When a surface Ni atom (bonded to H and 9 Ni, and to Si of the adsorbate; 0.1 Å above the adsorbate-free surface's top heavy atom; one of 3 alike) beside the adsorbed product of the step SiH4 → SiH3* + H* on adsorbate-free Ni (111) facet (coverage 1.20 per nm²) is calculated with RPBE ΔSCF on r2SCAN+rVV10 geometries (remark: its lab check passed, but had no case like this; its calibration, in a metal, may not carry over; the product may have lower forms; about the mean of a spin-split line), the Ni 2p3/2 BE (vs. EF, one-point calibration to experiment) is 852.52 eV.